1. Hf5CuPb3 (P63/mcm, No. 193), geometry optimized at the r²SCAN level: HSE06 ballistic conductance per area (across the (0001) plane) 0.584 ×10¹⁵ S/m², ballistic conductance per area (across the (10-10) plane) 0.252 ×10¹⁵ S/m², ballistic conductance per area (across the (11-20) plane) 0.253 ×10¹⁵ S/m², ballistic conductance per area (across the (10-11) plane) 0.490 ×10¹⁵ S/m²